First-principles data

NbCuZn [Cmcm]
functional: PBEsol
longitudinal acoustic velocity (polycrystalline average): 5.438 km/s
aggregate shear-wave velocity VS: 2.741 km/s
Debye temperature from elastic constants: 377.8 K

Ti5Mo3 [Im-3m]
functional: MACE-MPA-0 (machine-learned potential)
longitudinal acoustic velocity (polycrystalline average): 4.130 km/s
aggregate shear-wave velocity VS: 1.095 km/s
Debye temperature from elastic constants: 147.5 K

cadmium metastannate [R3c]
functional: PBEsol
longitudinal acoustic velocity (polycrystalline average): 5.900 km/s
aggregate shear-wave velocity VS: 3.108 km/s
Debye temperature from elastic constants: 446.8 K
observed: CdSnO3 (perovskite structure, Pnma): longitudinal speed of sound 6.33 km/s (polycrystal), transverse speed of sound 3.38 km/s (polycrystal)

Ta2WIr [Fm-3m]
functional: SevenNet-0 (machine-learned potential)
longitudinal acoustic velocity (polycrystalline average): 3.897 km/s
aggregate shear-wave velocity VS: 0.821 km/s
Debye temperature from elastic constants: 109.1 K

Sr2H3F [Pn-3m]
functional: r²SCAN
longitudinal acoustic velocity (polycrystalline average): 5.077 km/s
aggregate shear-wave velocity VS: 2.990 km/s
Debye temperature from elastic constants: 387.4 K

Ta6AlSi [Pm-3]
functional: MACE-MPA-0 (machine-learned potential)
longitudinal acoustic velocity (polycrystalline average): 4.886 km/s
aggregate shear-wave velocity VS: 2.644 km/s
Debye temperature from elastic constants: 343.5 K

Sr4BiMoH4 [Cmmm]
functional: PBEsol
longitudinal acoustic velocity (polycrystalline average): 3.394 km/s
aggregate shear-wave velocity VS: 1.877 km/s
Debye temperature from elastic constants: 221.2 K

NiRhCu8 [P2/m]
functional: r²SCAN
longitudinal acoustic velocity (polycrystalline average): 5.271 km/s
aggregate shear-wave velocity VS: 2.599 km/s
Debye temperature from elastic constants: 383.7 K

FeSi-type chromium monosilicide
functional: PET-OMAD-S (machine-learned potential)
longitudinal acoustic velocity (polycrystalline average): 7.832 km/s
aggregate shear-wave velocity VS: 4.321 km/s
Debye temperature from elastic constants: 630.7 K

TiVIr2O8 [Immm]
functional: PBEsol
longitudinal acoustic velocity (polycrystalline average): 6.988 km/s
aggregate shear-wave velocity VS: 3.462 km/s
Debye temperature from elastic constants: 531.6 K

BeZnTe2 [I-42d]
functional: PBEsol
longitudinal acoustic velocity (polycrystalline average): 4.197 km/s
aggregate shear-wave velocity VS: 2.387 km/s
Debye temperature from elastic constants: 270.8 K

MgCd3SeS3 [R3m]
functional: PBEsol
longitudinal acoustic velocity (polycrystalline average): 4.237 km/s
aggregate shear-wave velocity VS: 1.944 km/s
Debye temperature from elastic constants: 223.2 K

Hf6Mo3TlIn2 [Cmmm]
functional: PBEsol
longitudinal acoustic velocity (polycrystalline average): 4.055 km/s
aggregate shear-wave velocity VS: 2.103 km/s
Debye temperature from elastic constants: 260.2 K

TaMnFeSn [F-43m]
functional: PET-OMat-S (machine-learned potential)
longitudinal acoustic velocity (polycrystalline average): 5.597 km/s
aggregate shear-wave velocity VS: 3.117 km/s
Debye temperature from elastic constants: 424.3 K

Sc6AsP2Se3 [C2/m]
functional: PBEsol
longitudinal acoustic velocity (polycrystalline average): 6.213 km/s
aggregate shear-wave velocity VS: 3.643 km/s
Debye temperature from elastic constants: 450.1 K

Li2HF [C2/m]
functional: LDA
longitudinal acoustic velocity (polycrystalline average): 8.387 km/s
aggregate shear-wave velocity VS: 5.298 km/s
Debye temperature from elastic constants: 876.1 K